Be-alloyed rock-salt MgO containing 8 Be in place of Mg per 16 formula units (lowest arrangement found, stress-free, space group P1, pseudocubic axes a ≤ b ≤ c) was studied in PBEsol (remark: not checked against measurements; the rock-salt cell is probably only metastable; the rock-salt cell is far from its ideal form), where its lattice constant a equals 3.950 Å, its lattice constant b equals 4.309 Å, its lattice constant c equals 4.349 Å, its volume per formula unit equals 18.49 Å³ and its largest deviation of a cell angle from 90° equals 1.5 degrees. Sr-substituted Zn0.67Mg0.33O in the layered hexagonal phase, kept flat, with Sr at 8.33% cation-site occupancy (stress-free, one quasi-random Zn28Mg16Sr4O48 cell) was studied in LDA (remark: not checked against measurements), where its lattice constant a equals 3.467 Å and its lattice constant c equals 4.382 Å. Within PBEsol, rutile TiO2–ZrO2 with (001) superlattice ordering (5 and 1 cation planes in turn, stress-free, space group Cmcm, the ideal rutile cell's axes a ≤ b) (remark: not checked against measurements; the rutile cell can't hold a distortion that may lower it) is found to have a lattice constant a of 4.644 Å, a lattice constant b of 4.644 Å, a lattice constant c of 2.996 Å, a volume per formula unit of 32.31 Å³ and a largest deviation of a cell angle from 90° of 0.8 degrees. perovskite-type SrTiO3 in which silicon replaces 1 of the titanium atoms in 4 formula units (stress-free, space group P4/m, pseudocubic axes a ≤ b ≤ c) was studied in LDA (remark: not checked against measurements), where its lattice constant a equals 3.788 Å, its lattice constant b equals 3.788 Å, its lattice constant c equals 3.816 Å, its volume per formula unit equals 54.74 Å³ and its mean bond angle at the anions that join octahedra equals 174.5 degrees. polar orthorhombic HfO2 (space group Pca2_1) with 12.5% of the cations replaced by Sc and 12.5% by Nb (stress-free, one quasi-random Hf24Sc4Nb4O64 cell) was studied in LDA (remark: not checked against measurements), where its lattice constant a equals 5.164 Å, its lattice constant b equals 4.951 Å and its lattice constant c equals 4.979 Å. Within LDA, layered hexagonal (held flat) Al0.67Sc0.33N with La on 4.17% of the cation sites (stress-free, one quasi-random Al30Sc16La2N48 cell) (remark: not checked against measurements) is found to have a lattice constant a of 3.444 Å and a lattice constant c of 4.316 Å. the rock-salt phase of MgO ((111) film at 0% biaxial strain, space group Fm-3m, pseudocubic axes a ≤ b ≤ c) was studied in LDA (remark: not checked against measurements), where its lattice constant a equals 4.162 Å, its lattice constant b equals 4.162 Å, its lattice constant c equals 4.162 Å and its volume per formula unit equals 18.02 Å³. perovskite BaTiO3 ((110) film at 0% biaxial strain, space group R3m, pseudocubic axes a ≤ b) was studied in PBEsol (remark: not checked against measurements), where its lattice constant a equals 3.992 Å, its lattice constant b equals 3.992 Å, its lattice constant c equals 3.990 Å, its volume per formula unit equals 63.60 Å³, its mean bond angle at the anions that join octahedra equals 172.4 degrees and its largest deviation of a cell angle from 90° equals 0.1 degrees. TiO2 anatase ((100) film at -2% biaxial strain, space group Imma, the ideal anatase cell's axes) was studied in PBEsol (remark: not checked against measurements), where its lattice constant a equals 3.833 Å, its lattice constant b equals 3.694 Å, its lattice constant c equals 9.362 Å and its volume per formula unit equals 33.14 Å³. Within r2SCAN, (Be, O)-codoped zb-Al0.67Sc0.33N (Be on 2.08% of cation sites, O on 2.08% of anion sites) (stress-free, one quasi-random Al31Sc16BeN47O cell) (remark: not checked against measurements) is found to have a lattice constant a of 4.532 Å. In-doped wurtzite GaN with In on 8.33% of cation sites ((0001) film at +3% biaxial strain, one quasi-random Ga44In4N48 cell) was studied in r2SCAN (remark: not checked against measurements), where its lattice constant a equals 3.311 Å and its lattice constant c equals 5.149 Å. ZrO2:Al (Pca2₁, 6.25% cation-site substitution, 1.56% of O sites vacant for charge balance) ((111) film at +2% biaxial strain, one quasi-random Zr30Al2O63 cell) was studied in LDA (remark: not checked against measurements; the polar phase is strongly distorted), where its lattice constant a equals 5.236 Å, its lattice constant b equals 5.030 Å and its lattice constant c equals 5.036 Å. wurtzite ZnO with Mg on 66.7% of the cation sites ((0001) film at -1% biaxial strain, one quasi-random Mg32Zn16O48 cell) was studied in LDA (remark: not checked against measurements), where its lattice constant a equals 3.196 Å and its lattice constant c equals 5.121 Å. Nb2C [P-3m1] was studied in r2SCAN (remark: the lattice has imaginary phonons at 295 K in one or more functionals), where its lattice constant a equals 3.133 Å and its lattice constant c equals 4.983 Å. As measured, Nb2C (P-3m1) has a = 3.128, c = 4.974 Å (Mo2C type, pseudohexagonal). layered hexagonal ZnO, held flat (clamped to the wurtzite phase's (0001) plane at 0% biaxial strain) was studied in PBEsol (remark: not checked against measurements), where its lattice constant a equals 3.229 Å and its lattice constant c equals 4.892 Å. Within PBEsol, polar orthorhombic Hf0.5Zr0.5O2 (space group Pca2_1) with 12.5% of the cations replaced by Y and 12.5% by Nb (stress-free, one quasi-random Hf12Zr12Y4Nb4O64 cell) (remark: not checked against measurements) is found to have a lattice constant a of 5.256 Å, a lattice constant b of 5.052 Å and a lattice constant c of 5.078 Å. Within PBEsol, In-doped wurtzite Al0.67Sc0.33N with In on 2.08% of cation sites (stress-free, one quasi-random Al31Sc16InN48 cell) (remark: not checked against measurements) is found to have a lattice constant a of 3.275 Å and a lattice constant c of 4.996 Å. Pca2₁ Hf0.5Zr0.5O2 with 6.25% Ti on the cation sites ((111) film at -3% biaxial strain, one quasi-random Hf15Zr15Ti2O64 cell) was studied in LDA (remark: not checked against measurements), where its lattice constant a equals 5.116 Å, its lattice constant b equals 4.926 Å and its lattice constant c equals 4.949 Å. Within r2SCAN, polar orthorhombic HfO2 (space group Pca2_1) with 6.25% of the cations replaced by La and 6.25% by Nb ((001) film at 0% biaxial strain, one quasi-random Hf28La2Nb2O64 cell) (remark: not checked against measurements) is found to have a lattice constant a of 5.276 Å, a lattice constant b of 5.070 Å and a lattice constant c of 5.097 Å. polar orthorhombic HfO2 doped with 6.25% Sc (cation-site basis) with both compensating (1.56%) and uncompensated (3.12%) vacancies on the O sites (stress-free, one quasi-random Hf30Sc2O61 cell) was studied in PBEsol (remark: not checked against measurements), where its lattice constant a equals 5.219 Å, its lattice constant b equals 5.012 Å and its lattice constant c equals 5.037 Å. Within PBEsol, rutile TiO2 with 1 Nd for Ti and 1 F for O in 8 formula units (lowest arrangement found, stress-free, space group P1, the ideal rutile cell's axes a ≤ b) (remark: not checked against measurements; the rutile cell is partly reconstructed) is found to have a lattice constant a of 4.920 Å, a lattice constant b of 4.959 Å, a lattice constant c of 2.959 Å, a volume per formula unit of 35.61 Å³ and a largest deviation of a cell angle from 90° of 9.4 degrees. Within LDA, rutile-structured TiO2 with Ti-site co-substitution of 1 Sc and 1 Sb per 8-f.u. supercell (lowest arrangement found, stress-free, space group C2/m, the ideal rutile cell's axes a ≤ b) (remark: not checked against measurements) is found to have a lattice constant a of 4.590 Å, a lattice constant b of 4.590 Å, a lattice constant c of 2.984 Å and a volume per formula unit of 31.43 Å³. calcium- and titanium-codoped wurtzite AlN, with 12.5% and 12.5% of cation sites occupied, respectively (stress-free, one quasi-random Al36Ca6Ti6N48 cell) was studied in r²SCAN+rVV10 (remark: not checked against measurements), where its lattice constant a equals 3.220 Å and its lattice constant c equals 5.048 Å. ZrO2:Sm (Pca2₁, 12.5% cation-site substitution, 3.12% of O sites vacant for charge balance) (stress-free, one quasi-random Zr28Sm4O62 cell) was studied in PBEsol (remark: not checked against measurements; a more distorted form of the stress-free polar phase is lower), where its lattice constant a equals 5.284 Å, its lattice constant b equals 5.104 Å and its lattice constant c equals 5.163 Å. rock salt GaN with Ca on 8.33% of the cation sites and Hf on 8.33% of the cation sites (stress-free, one quasi-random Ga40Ca4Hf4N48 cell) was studied in r²SCAN+rVV10 (remark: not checked against measurements), where its lattice constant a equals 4.314 Å. polar orthorhombic (Pca21) ZrO2 with Yb on 18.8% of the cation sites and compensating vacancies on 4.69% of the O sites (stress-free, one quasi-random Zr26Yb6O61 cell) was studied in r²SCAN+rVV10 (remark: not checked against measurements; the polar phase is strongly distorted), where its lattice constant a equals 5.228 Å, its lattice constant b equals 5.125 Å and its lattice constant c equals 5.136 Å. cubic rocksalt (B1) GaN with magnesium and niobium substituting 33.3% and 16.7% of the cations, respectively (stress-free, one quasi-random Ga24Mg16Nb8N48 cell) was studied in r2SCAN (remark: not checked against measurements), where its lattice constant a equals 4.312 Å. rock salt Zn0.67Mg0.33O with Y on 8.33% of the cation sites and compensating vacancies on 4.17% of the cation sites (stress-free, one quasi-random Zn26Mg16Y4O48 cell) was studied in r²SCAN+rVV10 (remark: not checked against measurements), where its lattice constant a equals 4.295 Å. Within r²SCAN+rVV10, wurtzite AlN with Zn on 8.33% of the cation sites and Ta on 4.17% of the cation sites (stress-free, one quasi-random Al42Zn4Ta2N48 cell) (remark: not checked against measurements) is found to have a lattice constant a of 3.131 Å and a lattice constant c of 5.009 Å. Within r²SCAN+rVV10, the perovskite compound CaHfO3 ((001) film at -1% biaxial strain, space group P21/m, pseudocubic axes a ≤ b) (remark: not checked against measurements) is found to have a lattice constant a of 3.937 Å, a lattice constant b of 3.937 Å, a lattice constant c of 4.005 Å, a volume per formula unit of 62.03 Å³, a mean bond angle at the anions that join octahedra of 145.6 degrees and a largest deviation of a cell angle from 90° of 1.9 degrees. hcp calcium was studied in RPBE, where its lattice constant a equals 3.9734 Å and its lattice constant c equals 6.5342 Å. In experiments on it, a = 3.99 Å (hcp, Mg type). orthorhombic Rb5Cd2Tl11 [Amm2, orthorhombic] (axes a < c < b) was studied in r2SCAN, where its lattice constant a equals 5.671 Å, its lattice constant b equals 17.799 Å and its lattice constant c equals 13.101 Å.